We ran PET-MAD (a learned potential) on boron migration via Si³⁺–Si³⁺–O in Si(001)/SiO₂ interface model B (entry 3, d(Si–Si) = 2.26 Å, ∠Si–O–Si = 128°) and found that its net energy change on hopping is -2.56 eV and its activation energy for migration is 0.683 eV.